Computed values

orthorhombic Na<sub>2</sub>InI<sub>3</sub> (Immm, #71) by r²SCAN → volume 37.1 Å³ per atom
Sn3Ge3SeSTe4 (Cm) by r²SCAN → volume 28.9 Å³ per atom